Formula & Case & Method & Wiberg bond order between cobalt and the coordinated carboxyl oxygen & Wiberg bond index (WBI) between Co and the hydroxo ligand & Smallest Co–O(water) Wiberg bond index (WBI) & Highest Wiberg bond index (WBI) between Co and a coordinated water molecule \\
\hline
aqueous [Co(C2H3O2)(OH)(H2O)4] & octahedral, quartet, ligand bound by 1 carboxyl O; ligand, in any protonation state: acetate & ωB97M-V/SMD//B3LYP-D4 with no outer waters & 0.18 & 0.33 & 0.12 & 0.14 \\